Al₈Cr₃LiO₁₇ (space group No. 8) was studied in PBE+U, where its largest spin moment on one atom equals 2.900 μB. Within DFT-PBE, Al₂GaYO₆ (space group No. 155) (R32 ordering, 0% unlike pairs) is found to have a volume of 10 Å³/atom.